Relaxed structures from a DFT study of P on Ge's site next to a vacancy of Ge in SiGe (F-43m)

They can include metastable forms and reference structures, such as a clean host or a free molecule. Learned potentials proposed many of the starting structures, and made any amorphous part.

A periodic cell (Ge106PSi108, net moment 1 μB), relaxed in HSE06:
215
Lattice="-0.0001 0 -16.6403 16.6402 0 0.0001 0 -16.6402 0" pbc="T T T"
Ge 11.092 -5.555 -16.637
Ge 16.611 -5.518 -16.634
Ge 13.758 -2.732 -16.607
Ge 16.615 -0.006 -16.627
Si 10.098 -1.407 -15.592
Si 1.38 -15.261 -15.257
Si 7.028 -15.267 -15.322
Si 12.385 -15.315 -15.339
Si 4.184 -12.505 -15.265
Si 9.695 -12.491 -15.266
Si 15.223 -12.478 -15.266
Si 1.4 -9.72 -15.256
Si 6.929 -9.712 -15.257
Si 12.483 -9.722 -15.271
Si 15.271 -6.953 -15.25
Si 4.168 -6.92 -15.259
Si 9.707 -6.943 -15.256
Si 1.384 -4.15 -15.253
Si 6.969 -4.14 -15.266
Si 4.177 -1.379 -15.265
Si 12.512 -4.224 -15.219
Si 15.222 -1.395 -15.245
Ge 8.541 -0.036 -14.081
Ge 13.828 -16.625 -13.9
Ge 5.604 -13.898 -13.905
Ge 11.11 -13.868 -13.901
Ge 16.623 -13.871 -13.883
Ge 2.792 -11.114 -13.876
Ge 8.321 -11.096 -13.876
Ge 13.87 -11.085 -13.865
Ge 0.022 -8.331 -13.865
Ge 5.546 -8.318 -13.873
Ge 11.094 -8.335 -13.875
Ge 2.781 -5.535 -13.871
Ge 8.326 -5.548 -13.873
Ge 5.575 -2.764 -13.884
Ge 11.128 -2.792 -13.904
Ge 16.632 -2.77 -13.866
Ge 2.78 -0.002 -13.875
Ge 13.894 -5.594 -13.843
Si 7.054 -1.373 -12.598
Si 4.19 -15.26 -12.506
Si 9.738 -15.269 -12.532
Si 15.236 -15.254 -12.495
Si 1.388 -12.49 -12.492
Si 6.943 -12.491 -12.495
Si 12.489 -12.481 -12.492
Si 4.163 -9.712 -12.487
Si 9.707 -9.713 -12.484
Si 15.263 -9.705 -12.475
Si 12.484 -6.957 -12.47
Si 1.398 -6.928 -12.479
Si 6.935 -6.932 -12.485
Si 9.716 -4.153 -12.502
Si 15.259 -4.167 -12.474
Si 4.176 -4.145 -12.488
Si 1.387 -1.384 -12.484
Si 12.49 -1.398 -12.496
Ge 5.611 -0.011 -11.16
Ge 16.633 -16.638 -11.101
Ge 2.787 -13.878 -11.105
Ge 8.333 -13.893 -11.129
Ge 13.866 -13.868 -11.098
Ge 0.007 -11.102 -11.094
Ge 5.553 -11.102 -11.104
Ge 11.097 -11.098 -11.098
Ge 2.779 -8.322 -11.097
Ge 8.324 -8.319 -11.098
Ge 13.872 -8.329 -11.077
Ge 0.007 -5.545 -11.086
Ge 5.55 -5.542 -11.099
Ge 11.103 -5.538 -11.102
Ge 2.778 -2.768 -11.098
Ge 8.337 -2.766 -11.118
Ge 13.872 -2.772 -11.094
Ge 11.104 -0.006 -11.113
Si 1.385 -15.254 -9.708
Si 6.944 -15.26 -9.726
Si 12.481 -15.26 -9.714
Si 4.166 -12.483 -9.711
Si 9.711 -12.5 -9.728
Si 15.255 -12.486 -9.705
Si 1.388 -9.706 -9.708
Si 6.935 -9.71 -9.716
Si 12.48 -9.713 -9.695
Si 4.162 -6.93 -9.711
Si 9.709 -6.925 -9.713
Si 15.253 -6.925 -9.695
Si 1.39 -4.152 -9.7
Si 6.938 -4.146 -9.721
Si 12.481 -4.147 -9.7
Si 4.185 -1.379 -9.736
Si 9.714 -1.382 -9.717
Si 15.254 -1.384 -9.702
Ge 5.557 -13.876 -8.325
Ge 11.093 -13.876 -8.326
Ge 16.631 -13.874 -8.305
Ge 2.774 -11.096 -8.323
Ge 8.323 -11.108 -8.339
Ge 13.87 -11.102 -8.313
Ge 0 -8.318 -8.317
Ge 5.548 -8.321 -8.327
Ge 11.096 -8.308 -8.313
Ge 2.773 -5.545 -8.319
Ge 8.323 -5.534 -8.327
Ge 13.864 -5.53 -8.307
Ge 5.546 -2.768 -8.326
Ge 11.093 -2.755 -8.308
Ge 16.637 -2.766 -8.307
Ge 2.773 -0.002 -8.318
Ge 8.32 -0.005 -8.327
Ge 13.861 0 -8.314
Si 4.163 -15.255 -6.931
Si 9.703 -15.257 -6.936
Si 15.23 -15.259 -6.906
Si 1.385 -12.481 -6.933
Si 6.945 -12.482 -6.93
Si 12.477 -12.493 -6.933
Si 4.158 -9.704 -6.937
Si 9.7 -9.715 -6.947
Si 15.25 -9.703 -6.93
Si 1.381 -6.927 -6.928
Si 6.93 -6.925 -6.944
Si 12.473 -6.907 -6.916
Si 4.15 -4.151 -6.934
Si 9.704 -4.148 -6.929
Si 15.242 -4.138 -6.909
Si 1.357 -1.375 -6.9
Si 6.931 -1.384 -6.934
Si 12.472 -1.361 -6.903
Ge 5.541 -11.1 -5.553
Ge 11.108 -11.088 -5.556
Ge 8.316 -8.325 -5.566
Ge 5.538 -5.542 -5.551
Ge 5.558 -16.634 -5.537
Ge 11.062 -16.624 -5.506
Ge 2.764 -13.874 -5.545
Ge 8.33 -13.879 -5.534
Ge 13.84 -13.869 -5.509
Ge 16.638 -11.092 -5.546
Ge 2.768 -8.318 -5.546
Ge 13.868 -8.303 -5.547
Ge 11.085 -5.514 -5.517
Ge 16.635 -5.534 -5.538
Ge 2.765 -2.763 -5.535
Ge 8.315 -2.767 -5.542
Ge 13.842 -2.754 -5.507
Ge 16.57 -0.004 -5.477
Si 4.153 -12.485 -4.16
Si 9.734 -12.477 -4.153
Si 15.255 -12.483 -4.158
Si 1.38 -9.705 -4.156
Si 6.935 -9.714 -4.174
Si 12.48 -9.692 -4.169
Si 4.15 -6.927 -4.16
Si 9.701 -6.944 -4.175
Si 15.245 -6.917 -4.151
Si 6.929 -4.161 -4.164
Si 4.167 -1.381 -4.154
Si 1.372 -15.258 -4.149
Si 6.953 -15.258 -4.134
Si 12.411 -15.21 -4.075
Si 1.358 -4.132 -4.145
Si 12.457 -4.114 -4.1
Si 9.679 -1.382 -4.128
Si 15.108 -1.341 -4.035
Ge 5.55 -13.864 -2.776
Ge 16.611 -13.889 -2.762
P 11.048 -13.824 -2.788
Ge 2.758 -11.106 -2.773
Ge 8.324 -11.095 -2.77
Ge 13.852 -11.099 -2.795
Ge 5.534 -8.335 -2.779
Ge 11.091 -8.317 -2.778
Ge 16.628 -8.317 -2.771
Ge 8.295 -5.584 -2.796
Ge 2.764 -5.526 -2.769
Ge 13.853 -5.532 -2.759
Ge 5.578 -2.749 -2.768
Ge 2.77 -0.001 -2.768
Ge 8.412 -16.554 -2.723
Ge 11.047 -2.731 -2.684
Ge 16.588 -2.744 -2.748
Ge 13.607 -0.006 -2.52
Si 4.171 -15.26 -1.388
Si 15.205 -15.266 -1.362
Si 1.373 -12.5 -1.383
Si 6.957 -12.498 -1.391
Si 12.436 -12.504 -1.439
Si 4.15 -9.718 -1.389
Si 9.701 -9.697 -1.392
Si 15.242 -9.719 -1.385
Si 1.367 -6.914 -1.382
Si 6.917 -6.948 -1.392
Si 12.476 -6.937 -1.384
Si 9.675 -4.216 -1.411
Si 4.172 -4.139 -1.389
Si 15.19 -4.115 -1.361
Si 1.372 -1.378 -1.378
Si 7 -1.358 -1.395
Si 10.032 -15.337 -1.295
Si 12.019 -1.294 -0.952
Ge 8.422 -13.902 -0.094
Ge 2.775 -13.88 -0.003
Ge 13.808 -13.887 -0.002
Ge 5.557 -11.105 -0.01
Ge 11.072 -11.106 -0.018
Ge 16.636 -11.101 -0.002
Ge 2.77 -8.309 -0.004
Ge 8.311 -8.321 0
Ge 13.868 -8.323 -0.001
Ge 5.562 -5.529 -0.008
Ge 2.774 -2.764 -0.001
Ge 8.387 -2.766 -0.021
Ge 5.578 -0.003 -0.014

A periodic cell (Ge106PSi108, net moment 1 μB), relaxed in HSE06:
215
Lattice="-0.0001 0 -16.6403 16.6402 0 0.0001 0 -16.6402 0" pbc="T T T"
Ge 5.562 -16.627 -16.631
Ge 2.762 -13.873 -16.629
Ge 16.522 -11.212 -16.619
Ge 5.552 -11.094 -16.63
Ge 2.748 -8.345 -16.63
Ge 8.322 -8.318 -16.63
Ge 13.858 -8.331 -16.632
Ge 5.577 -5.515 -16.63
Ge 11.104 -5.53 -16.629
Ge 16.637 -5.538 -16.635
Ge 2.772 -2.769 -16.635
Ge 13.876 -2.728 -16.627
Ge 8.446 -2.648 -16.618
Ge 16.606 -0.011 -16.629
Si 1.361 -15.26 -15.255
Si 6.978 -15.248 -15.268
Si 15.032 -12.684 -15.286
Si 4.159 -12.485 -15.253
Si 1.325 -9.767 -15.26
Si 12.478 -9.747 -15.269
Si 4.163 -6.93 -15.253
Si 9.715 -6.927 -15.253
Si 15.25 -6.935 -15.253
Si 7.001 -4.092 -15.259
Si 12.49 -4.129 -15.254
Si 4.166 -1.379 -15.253
Si 9.932 -1.144 -15.306
Si 9.801 -12.568 -15.187
Si 6.953 -9.722 -15.243
Si 1.371 -4.14 -15.245
Si 15.169 -1.298 -15.194
Ge 2.766 -16.637 -13.871
Ge 8.393 -16.597 -13.872
Ge 13.67 -16.453 -13.937
Ge 11.293 -14.072 -13.941
Ge 5.569 -13.864 -13.881
Ge 16.569 -13.908 -13.876
Ge 13.827 -11.157 -13.867
Ge 2.756 -11.106 -13.87
Ge 8.359 -11.127 -13.871
Ge 5.554 -8.323 -13.867
Ge 11.095 -8.338 -13.881
Ge 16.628 -8.336 -13.87
Ge 2.77 -5.539 -13.868
Ge 8.337 -5.526 -13.87
Ge 13.868 -5.535 -13.871
Ge 5.567 -2.758 -13.87
Ge 11.137 -2.693 -13.881
Ge 16.606 -2.735 -13.871
Si 4.167 -15.251 -12.496
Si 15.202 -15.296 -12.478
Si 9.757 -15.208 -12.473
Si 1.348 -12.497 -12.508
Si 6.946 -12.481 -12.479
Si 12.438 -12.531 -12.478
Si 4.152 -9.709 -12.487
Si 9.712 -9.715 -12.479
Si 15.238 -9.741 -12.504
Si 1.385 -6.941 -12.488
Si 6.94 -6.921 -12.487
Si 12.481 -6.935 -12.497
Si 4.172 -4.154 -12.488
Si 9.727 -4.113 -12.512
Si 15.253 -4.149 -12.478
Si 1.379 -1.382 -12.478
Si 6.976 -1.367 -12.509
Si 12.525 -1.339 -12.472
Ge 5.568 -16.633 -11.116
Ge 2.759 -13.871 -11.112
Ge 8.331 -13.861 -11.086
Ge 13.871 -13.862 -11.085
Ge 5.546 -11.094 -11.102
Ge 11.092 -11.103 -11.089
Ge 16.633 -11.101 -11.099
Ge 2.773 -8.32 -11.095
Ge 8.325 -8.315 -11.102
Ge 13.863 -8.334 -11.114
Ge 0.001 -5.548 -11.102
Ge 5.551 -5.542 -11.095
Ge 11.1 -5.526 -11.115
Ge 2.778 -2.77 -11.102
Ge 8.332 -2.763 -11.1
Ge 13.872 -2.763 -11.084
Ge 11.091 -0.002 -11.084
Ge 16.63 -0.001 -11.088
Si 1.383 -15.255 -9.704
Si 12.482 -15.252 -9.705
Si 6.935 -15.247 -9.709
Si 4.154 -12.482 -9.718
Si 9.7 -12.47 -9.697
Si 15.253 -12.481 -9.7
Si 1.384 -9.711 -9.713
Si 6.931 -9.7 -9.713
Si 12.477 -9.705 -9.71
Si 4.162 -6.931 -9.708
Si 9.713 -6.922 -9.718
Si 15.252 -6.944 -9.723
Si 1.394 -4.162 -9.714
Si 6.942 -4.153 -9.713
Si 12.485 -4.154 -9.703
Si 4.176 -1.381 -9.724
Si 9.71 -1.383 -9.7
Si 15.263 -1.393 -9.693
Ge 2.79 -16.638 -8.327
Ge 13.868 -16.638 -8.318
Ge 5.544 -13.866 -8.317
Ge 11.094 -13.863 -8.324
Ge 16.638 -13.863 -8.31
Ge 2.773 -11.096 -8.323
Ge 8.314 -11.083 -8.314
Ge 13.873 -11.081 -8.324
Ge 0 -8.32 -8.325
Ge 5.548 -8.317 -8.319
Ge 11.096 -8.313 -8.317
Ge 13.868 -5.559 -8.327
Ge 2.776 -5.546 -8.318
Ge 8.327 -5.541 -8.323
Ge 0.012 -2.781 -8.314
Ge 5.551 -2.769 -8.324
Ge 11.094 -2.767 -8.309
Ge 8.312 -0.002 -8.323
Si 4.162 -15.251 -6.921
Si 9.702 -15.25 -6.947
Si 15.247 -15.258 -6.923
Si 1.391 -12.481 -6.927
Si 6.929 -12.469 -6.926
Si 12.481 -12.471 -6.948
Si 4.158 -9.706 -6.933
Si 9.699 -9.7 -6.925
Si 15.254 -9.701 -6.929
Si 1.388 -6.935 -6.933
Si 6.938 -6.927 -6.933
Si 12.481 -6.928 -6.92
Si 4.166 -4.157 -6.933
Si 9.712 -4.159 -6.926
Si 15.261 -4.178 -6.941
Si 1.407 -1.39 -6.939
Si 6.933 -1.383 -6.928
Si 12.489 -1.376 -6.923
Ge 13.871 -2.789 -5.562
Ge 0.016 -0.001 -5.559
Ge 11.075 -16.626 -5.544
Ge 2.769 -13.868 -5.53
Ge 8.318 -13.88 -5.55
Ge 13.858 -13.843 -5.546
Ge 0.004 -11.089 -5.546
Ge 5.538 -11.092 -5.535
Ge 11.109 -11.091 -5.547
Ge 2.773 -8.321 -5.542
Ge 8.323 -8.307 -5.535
Ge 13.87 -8.318 -5.535
Ge 0.003 -5.555 -5.536
Ge 5.552 -5.542 -5.542
Ge 11.098 -5.535 -5.527
Ge 2.785 -2.772 -5.536
Ge 8.32 -2.773 -5.545
Ge 5.553 0.001 -5.532
Si 12.456 -15.222 -4.15
Si 9.716 -12.491 -4.165
Si 15.26 -12.48 -4.16
Si 6.944 -9.713 -4.158
Si 4.167 -6.936 -4.156
Si 1.39 -4.159 -4.154
Si 9.713 -1.387 -4.158
Si 15.262 -1.397 -4.203
Si 1.377 -15.26 -4.145
Si 6.94 -15.244 -4.143
Si 4.154 -12.48 -4.142
Si 1.385 -9.708 -4.15
Si 12.475 -9.704 -4.148
Si 9.711 -6.922 -4.141
Si 15.252 -6.936 -4.141
Si 6.939 -4.154 -4.15
Si 12.491 -4.142 -4.141
Si 4.167 -1.382 -4.14
Ge 8.368 -16.612 -2.772
Ge 5.549 -13.863 -2.757
Ge 16.616 -13.875 -2.758
P 11.072 -13.843 -2.831
Ge 2.758 -11.098 -2.753
Ge 8.331 -11.101 -2.753
Ge 13.843 -11.13 -2.78
Ge 5.554 -8.323 -2.762
Ge 11.094 -8.317 -2.757
Ge 16.626 -8.343 -2.755
Ge 2.78 -5.549 -2.763
Ge 8.329 -5.526 -2.753
Ge 13.871 -5.538 -2.757
Ge 5.575 -2.754 -2.754
Ge 16.636 -2.766 -2.772
Ge 11.108 -2.737 -2.751
Ge 2.769 0 -2.757
Ge 13.883 -0.014 -2.813
Si 4.16 -15.252 -1.374
Si 15.211 -15.282 -1.389
Si 9.819 -15.211 -1.403
Si 12.427 -12.567 -1.425
Si 1.361 -12.496 -1.372
Si 6.945 -12.484 -1.371
Si 4.158 -9.71 -1.377
Si 9.711 -9.71 -1.371
Si 15.222 -9.747 -1.369
Si 1.379 -6.939 -1.377
Si 6.941 -6.925 -1.377
Si 12.482 -6.928 -1.374
Si 4.172 -4.149 -1.377
Si 9.728 -4.128 -1.371
Si 15.249 -4.138 -1.373
Si 1.374 -1.383 -1.372
Si 6.978 -1.352 -1.368
Si 12.496 -1.314 -1.367
Si 11.438 -16.304 -0.033
Ge 13.494 -14.25 -0.022
Ge 8.382 -13.843 -0.004
Ge 11.069 -11.146 -0.007
